Computed values

We ran rev-vdW-DF2 on CH$_3$C(O)NCH$_2$/Cu(111) and found that its shortest bond from adsorbate C to surface Cu is 2.02 Å, its shortest bond from adsorbate N to surface Cu is 2.05 Å, its shortest bond from adsorbate O to surface Cu is 2.04 Å, its longest C-N bond length within the adsorbate is 1.45 Å, its C-C bond length within the adsorbate is 1.50 Å and its C-O bond length within the adsorbate is 1.26 Å. When gaseous Et2O⁺ (doublet, cation of: diethyl ether) is calculated with ωB97X-D3(BJ), the zero-point energy is 3.633 eV. When tetragonal (P4mm) PbTiO$_3$(001) sandwiched between short-circuited Ag(001) electrodes (17 cation planes thick, ending in PbO, fcc Ag strained to fit the film, abrupt single-domain model) is calculated with PBEsol on r²SCAN+rVV10 geometries (remark: the same calculation in HSE06 missed its lab check; the electrode is strained by up to 5.0%; sensitive to the k-mesh; a band edge is near the Fermi level in r2SCAN+rVV10, so carriers may spill into the film), the electron barrier (interface that the polarization points away from) is 1.35 eV, the electron barrier (interface that the polarization points toward) is 0.03 eV, the hole barrier (interface that the polarization points away from) is 0.27 eV and the hole barrier (interface that the polarization points toward) is 1.59 eV. When w-GaN with a 180° domain wall on (11$\bar{2}$0) ({11-20} inversion domain boundary, biaxially strained by -3% in the plane normal to [0001]) is calculated with PBEsol (remark: not checked against measurements), the wall energy is 444.7 mJ/m², the barrier for the whole wall to move one step is 391.4 mJ/m² and the change in polarization across the wall is 293.4 μC/cm². When the gas-phase electron-impact dissociative ionization e + ZrF$_4$(CO) → ZrF$_4$⁺ + CO + 2e is calculated with B2GP-PLYP-D3(BJ)//ωB97X-D3(BJ) (remark: not checked against measurements), the thermochemical threshold energy at 0 K is 14.35 eV. We ran r2SCAN on an added In atom in a-Si:H (H content 10 at.%) (defect charge +2, energetically preferred site of each cell, arithmetic mean over cells) (remark: a learned potential made the glass; charge or spin leaves the guest in some cells) and found that its net spin moment is 1 μB. When monoclinic (P21/c) Hf0.5Zr0.5O2 (clamped to the polar phase's (111) plane at -1% biaxial strain, in its own lowest orientation, one quasi-random Hf16Zr16O64 cell) is calculated with LDA (remark: not checked against measurements; the monoclinic phase is strongly distorted), the shortest edge of the pseudocubic cell is 5.012 Å, the middle edge of the pseudocubic cell is 5.127 Å and the longest edge of the pseudocubic cell is 5.316 Å. We ran RPBE ΔSCF on r²SCAN+rVV10 geometries on a C atom (bonded to 2 C and S) of intact adsorbed PhSH on Mo(110) with one threefold-site O atom per two top-layer Mo atoms (2×1 periodicity) (coverage = 0.89/nm2) (remark: its lab check passed, but had no case like this) and found that its core-level C 1s binding energy (from the Fermi level, calibrated to one measured line) is 285.03 eV. We ran HSE06 on r²SCAN geometries on an H atom (of a hydroxyl; nearest O at 1.020 and 1.54 Å; its O has In at 2.16 Å (which has 5 O), In at 2.24 Å (6 O), In at 2.30 Å (6 O)) at interstitial H (charge +1; as a hydroxyl; nearest metals In at 2.3 Å, In at 2.6 Å, In at 2.7 Å, In at 2.7 Å and Ga at 3.0 Å) in amorphous In-Ga-Zn oxide (In:Ga:Zn = 2:2:1) (remark: such values missed their lab check, which had only other elements; a learned potential made the glass; includes a lasting rearrangement of the glass) and found that its quadrupole coupling C_Q of ²H is 0.153 MHz and its field-gradient asymmetry η is 0.07. We ran CCSD(T)//ωB97X-D3(BJ) on gaseous Mo(CO)2 (name: dicarbonylmolybdenum) (remark: not checked against measurements; a ground state's spin is unsure) and found that its vertical electron affinity is 1.29 eV and its adiabatic electron affinity is 1.46 eV. We ran transition-state theory on r²SCAN+rVV10 (no better than guessing on published processes) on the initial uptake of HfCl4 after the inhibitor (dimethylamino)trimethylsilane (100 Pa; a layer with a one-molecule gap in each cell wherever it stays) on dimerized Si(100) (2×1) with one Si-H bond on every dimer atom vs. a-SiO$_2$ with [OH] = 4.1 nm⁻² (at 10 Pa precursor) (remark: this method missed its lab check on sticking probabilities; first steps on ideal surfaces, not a film's selectivity; one patch of a glass that a learned potential made; the limits are for a further step that takes 1 s or no time; the slab has a lower form; this approach missed its lab check on selectivity; uptake on SiO2 may be too high) and found that its lower limit of log10 of the uptake rate on H-terminated Si over that on SiO2 (150 °C) is -18.6, its lower limit of log10 of the uptake rate on H-terminated Si over that on SiO2 (250 °C) is -15.1, its upper limit of log10 of the uptake rate on H-terminated Si over that on SiO2 (150 °C) is -12.2 and its upper limit of log10 of the uptake rate on H-terminated Si over that on SiO2 (250 °C) is -9.9. We ran PBEsol on Co (P63/mmc) (under a constant hydrostatic pressure of 8 GPa, in tension along [2-1-10], other stresses relaxed, stress and strain counted from the hydrostatic state) and found that its strain enthalpy (at 10% tensile strain) is 65.2 meV/atom.